Compound & Space group & System & Theory & Remark & Result \\
\hline
PbSe2 & I4/mcm & P = 1.5 GPa & r2SCAN & - & change in volume -2.756 % \\
low-pressure Mg3BN3 & - & -3% biaxial strain parallel to (0001), zero out-of-plane strain & revM06 & - & calculated smallest direct gap 4.639 eV \\
Hf2PtS4Se2 & C2/m & - & PBEsol & - & hole mass (harmonic mean over directions) 0.505 m_e \\
GaAlN2 & Pmmn & - & GW (G0W0 from HSE06) & - & calculated band gap 3.98 eV \\
HfSnS4 & Cm & - & vdW-DF3-opt1 & - & calculated band gap 0.97 eV \\
TiMo3 & Immm & - & HSE06 & - & density of states within about 0.4 eV of the Fermi level 0.663 states/eV per atom \\
KMgZnBO3Cl2 & R3 & - & PBEsol & - & mean electron effective mass 0.51 m_e \\
Zn2HfO4 & C2/m & - & PBEsol on HSE06 bands + SOC & - & electron mobility at 300 K (mean over directions) 136.2 cm²/(V s) \\
CsNbCl6 & R-3 & P = 8 GPa & PBEsol & - & volume 21.7 Å³/atom \\
Sc2Sn & P63/mmc & - & HSE06 & - & calculated band gap 0.00 eV \\
TaTi3Si8 & C222 & - & SCAN & - & density of states within about 0.4 eV of the Fermi level 0.269 states/eV per atom \\
LiCdP & P6_3mc & - & PBEsol & - & lowest optical phonon at the zone centre (negative if imaginary) 67.05 cm⁻¹ \\
BaIn2Se4 & I422 & - & PBEsol & - & hole mass (harmonic mean over directions) 0.895 m_e; shear modulus (Hill average) 16.22 GPa; Young's modulus (Hill average) 40.83 GPa; elastic constant C11 45.26 GPa; elastic constant C12 15.57 GPa; elastic constant C13 15.84 GPa \\
CsSrP & P4/nmm & - & r2SCAN & - & formation energy -0.91 eV/atom \\
W4VC5 & P-6m2 & - & PET-OMat-S (machine-learned potential) & - & volume 10.3 Å³/atom \\
RhPdZnAl & P4mm & P = 12 GPa & HSE06 & - & volume 12.9 Å³/atom \\
LiRhNiIn & F-43m & - & MACE-MPA-0 (machine-learned potential) & without LO-TO splitting & highest zone-center phonon frequency 342 cm-1 \\
TlSbF4 & C2 & biaxially strained by +2% in the (001) plane & HISS & - & lowest optical phonon at the zone centre (negative if imaginary) 38.23 cm⁻¹ \\
Au2CuSn & R3m & - & SG4 & - & density of states within about 0.2 eV of the Fermi level 0.348 states/eV per atom; mean Fermi velocity 9.687 10⁵ m/s \\
ZrNbSe4 & I-4m2 & uniaxial [001] strain of -1.5%, laterally clamped & r2SCAN & - & density of states within about 0.2 eV of the Fermi level 0.458 states/eV per atom; Drude plasma energy (mean over directions) 2.632 eV; Drude plasma energy (in the basal plane) 2.965 eV; resistivity times mean free path, ρλ (mean over directions) 27.89 10⁻¹⁶ Ω m²; resistivity times mean free path, ρλ (in the basal plane) 22.32 10⁻¹⁶ Ω m²; resistivity times mean free path, ρλ (along c) 55.68 10⁻¹⁶ Ω m² \\
TaTi3Si2Ge2 & Pm & - & LDA & doubtful: it includes the strain energy of another functional's geometry & formation energy -0.64 eV/atom \\
Zn4Se3S & P-43m & - & r2SCAN & - & calculated band gap 2.02 eV \\
InSnGaF6 & P3 & - & HSE06 & - & mean electron effective mass 0.62 m_e \\
RhAu2Zn3 & P4/mmm & - & HISS & - & volume 14.9 Å³/atom \\